DFT results

When CoLaCaO₄ in P4/mmm is calculated with r²SCAN, the calculated density is 5.92 g/cc, the energy relative to competing phases is 50 meV per atom, the E_coh is 5.85 eV atom⁻¹ and the DOS at EF is 0.16 per eV per atom.
We ran r²SCAN on WBaNa₂O₅ in Ama2 and found that its calculated density is 5.21 g/cc, its energy relative to competing phases is 68 meV per atom and its E_coh is 5.39 eV atom⁻¹.
Experimentally, Pb2MnF6 (tetragonal, P42/nbc) has a density of 7.1 g/cm³ (powder, pycnometry). When Pb2MnF6 in Imm2 is calculated with r2SCAN+U, the calculated density is 7.12 g/cc.
When CrRbBr₃ in C2/c is calculated with r2SCAN+rVV10, the calculated density is 4.17 g/cc, the energy relative to competing phases is -6 meV per atom and the E_coh is 3.22 eV atom⁻¹.
When InPtLuLi in F-43m is calculated with r²SCAN, the calculated density is 11.08 g/cc, the energy relative to competing phases is 22 meV per atom, the E_coh is 4.36 eV atom⁻¹ and the DOS at EF is 0.60 per eV per atom.
We ran r²SCAN on Ir₂YK₃O₉ in P6₃/mmc and found that its calculated density is 5.87 g/cc, its energy relative to competing phases is 26 meV per atom and its E_coh is 4.76 eV atom⁻¹.
In the lab, TiFeO3 (ilmenite, R-3) shows a density of 4.7 g/cm³. When TiFeO₃ in Cc is calculated with r2SCAN+U, the calculated density is 4.79 g/cc and the energy relative to competing phases is 25 meV per atom.
We ran GGA-PBE on OsVTiSi in F-43m and found that its calculated density is 9.44 g/cc and its E_coh is 6.40 eV atom⁻¹.
We ran r²SCAN on SnMgLi₂ in F-43m and found that its calculated density is 3.36 g/cc, its energy relative to competing phases is -3 meV per atom, its E_coh is 2.43 eV atom⁻¹ and its DOS at EF is 0.03 per eV per atom.
When vacancy-ordered double perovskite SnCs₂Cl₆ is calculated with r2SCAN+rVV10, the calculated density is 3.65 g/cc, the energy relative to competing phases is -95 meV per atom and the E_coh is 3.32 eV atom⁻¹.
When LiRuGe in P4/nmm is calculated with r²SCAN, the calculated density is 6.05 g/cc, the energy relative to competing phases is 69 meV per atom, the E_coh is 4.17 eV atom⁻¹ and the DOS at EF is 0.48 per eV per atom.
We ran GGA-PBE on CrFe₂O₆ in I2₁2₁2₁ and found that its calculated density is 1.56 g/cc and its E_coh is 5.07 eV atom⁻¹.
We ran r²SCAN on Li3SbS4 in P3121 and found that its calculated density is 2.59 g/cc, its energy relative to competing phases is 55 meV per atom and its E_coh is 3.33 eV atom⁻¹.
When Pd₂Se₃Cl in P-1 is calculated with r2SCAN+rVV10, the calculated density is 6.08 g/cc, the energy relative to competing phases is 33 meV per atom and the E_coh is 3.46 eV atom⁻¹.
When CdYbSi in P6₃/mmc is calculated with r²SCAN, the calculated density is 7.95 g/cc, the E_coh is 3.01 eV atom⁻¹ and the DOS at EF is 0.409 per eV per atom.
When Os₃Ta₂Y in P4/mmm is calculated with r²SCAN, the calculated density is 16.17 g/cc, the energy relative to competing phases is -27 meV per atom, the E_coh is 7.77 eV atom⁻¹ and the DOS at EF is 0.27 per eV per atom.
We ran GGA-PBE on AuTlTe₂ in P4/mbm and found that its calculated density is 8.04 g/cc, its energy relative to competing phases is -3 meV per atom, its E_coh is 2.65 eV atom⁻¹ and its DOS at EF is 0.03 per eV per atom.
We ran r²SCAN on Ga₂Fe₈C in Cmmm and found that its calculated density is 7.78 g/cc, its energy relative to competing phases is 100 meV per atom, its E_coh is 4.60 eV atom⁻¹ and its DOS at EF is 0.51 per eV per atom.
We ran r2SCAN+rVV10 on HfCu₃LiTe₄ in P-43m and found that its calculated density is 6.43 g/cc, its energy relative to competing phases is 56 meV per atom and its E_coh is 3.93 eV atom⁻¹.
When HfMgS₃ in Fddd is calculated with r²SCAN, the calculated density is 4.67 g/cc, the energy relative to competing phases is 27 meV per atom and the E_coh is 5.11 eV atom⁻¹.
We ran r²SCAN on Cu₄Pt₅Sb in P-1 and found that its calculated density is 15.66 g/cc, its E_coh is 4.87 eV atom⁻¹ and its DOS at EF is 0.371 per eV per atom.
When SnPtMg₂ in F-43m is calculated with GGA-PBE, the calculated density is 7.97 g/cc, the energy relative to competing phases is 192 meV per atom, the E_coh is 3.28 eV atom⁻¹ and the DOS at EF is 0.362 per eV per atom.
We ran r2SCAN+rVV10 on CuK₂Cl₃ in Pnma and found that its calculated density is 2.75 g/cc, its energy relative to competing phases is 0 meV per atom and its E_coh is 3.39 eV atom⁻¹.
When OsCuF₆ in R-3 is calculated with r²SCAN, the calculated density is 6.01 g/cc, the energy relative to competing phases is 9 meV per atom and the E_coh is 4.03 eV atom⁻¹.
When NbRhO₄ in I4₁md is calculated with r²SCAN, the calculated density is 6.42 g/cc and the E_coh is 5.94 eV atom⁻¹.
Experiment gives SnBaO3 (Pm-3m) a density of 7.24 g/cm³. We ran r2SCAN+rVV10 on cubic SnBaO₃ and found that its calculated density is 7.23 g/cc, its energy relative to competing phases is -41 meV per atom and its E_coh is 5.41 eV atom⁻¹.
When VScC₂ in R-3m (spin-restricted) is calculated with r²SCAN, the calculated density is 4.77 g/cc, the E_coh is 6.55 eV atom⁻¹ and the DOS at EF is 0.178 per eV per atom.
When RuGaNi₃ZnO₈ in R3m is calculated with r2SCAN+U, the calculated density is 6.13 g/cc.
We ran r2SCAN+U on PdFe₂O₆ in P312 and found that its calculated density is 5.80 g/cc.
We ran r²SCAN on KCuZrS3 in Cmcm and found that its calculated density is 3.71 g/cc and its E_coh is 4.71 eV atom⁻¹.
Measurements on K2SnBr6 (phase not stated) find a density of 3.783 g/cm³. When K2SnBr6 in P21/c is calculated with r²SCAN, the calculated density is 3.70 g/cc, the energy relative to competing phases is -53 meV per atom and the E_coh is 2.80 eV atom⁻¹.
When Tl2PdI4Br2 in Pc is calculated with r2SCAN+rVV10, the calculated density is 6.50 g/cc, the energy relative to competing phases is 16 meV per atom and the E_coh is 2.49 eV atom⁻¹.